First-principles data

## CuF2, isolated sheet
DFT-PBEsol results
largest spin moment on one atom: 0.000 μB

## Cu3NaRu2S6 [C2/m]
DFT-PBE results
lattice constant a: 6.369 Å
lattice constant b: 11.02 Å
lattice constant c: 7.296 Å
density: 4.188 g/cm³
mean distance to the nearest neighbour: 2.242 Å
β of the conventional cell: 109.6 °

## Al3Cu2 [P-3m1]
PET-OMat-S (machine-learned potential) results
remark: without LO-TO splitting
highest zone-center phonon: 344 cm-1

## Mo7Ti [P2/m], under +5.4% shear between [100] and [010]
DFT-r2SCAN results
density of states within about 0.2 eV of the Fermi level: 0.526 states/eV per atom
energy relative to the unstrained cell: 18.53 meV/atom
shear stress: 6.791 GPa